Compound	Case	Theory	Remark	Switching barrier [meV per 4-atom cell]
SnS-type monolayer SnS	at +4% strain along the armchair axis with the other axis held, uniform polarization reversal at fixed lattice	r2SCAN	not checked against measurements	258.50